{"compound": "gaseous CF3NO", "system": "name: trifluoronitrosomethane", "method": "ωB97M-V//ωB97X-D3(BJ)", "remark": "not checked against measurements", "electron affinity at the fixed neutral geometry [eV]": 0.84, "VDE of the anion [eV]": 2.64}
{"compound": "gaseous NiMe2", "system": "name: dimethylnickel", "method": "ωB97M-V//ωB97X-D3(BJ)", "remark": "not checked against measurements; the double hybrid and the other functionals disagree; a ground state's spin is unsure", "electron affinity at the fixed neutral geometry [eV]": 1.14}